Calculated properties

## B on Si's site with added H near the interface of nitrided SiO2 on the polar faces of 4H-SiC, 3.7 Å into the 4H-SiC from interface 1, the Si face, (0001), of 4H-SiC against nitrided SiO2
HSE06 results
remark: one site in one model; shallow levels aren't counted
stable charge across the gap of 4H-SiC: 0.00 e